DFT results

We ran HSE06+D3(BJ) on As3SeS2Cl3 (space group P1) (P1 order with 33% unlike pairs) (remark: doubtful: it includes the strain energy of another functional's geometry) and found that its energy relative to the R3 order is 59.92 meV/atom.
When ScIn3S6 (space group R32) (R32 order with 38% unlike pairs) is calculated with DFT-PBEsol, the energy relative to the R3 order is -0.342 meV/atom.
We ran LAK on Rh4BiP3S4 (space group P1) (P1 order with 42% unlike pairs) (remark: doubtful: it includes the strain energy of another functional's geometry) and found that its energy relative to the R3 order is -7.465 meV/atom.
We ran SevenNet-l3i5 (machine-learned potential) on TiZrSnS6 (space group R-3) (R-3 order with 0% unlike pairs) (remark: doubtful: it includes the strain energy of another functional's geometry) and found that its energy relative to the R3 order is -7.018 meV/atom.